Calculated properties

Within r2SCAN, the (010) surface of Hf3Se in Cmcm (10.2 Å film) is found to have a vacuum work function of 3.79 eV.
Within r2SCAN+rVV10, Hf3Te2 in I4/mmm, No. 139 is found to have a D(E) averaged from about 0.4 eV below to about 0.4 eV above E_F of 0.519 states/eV per atom.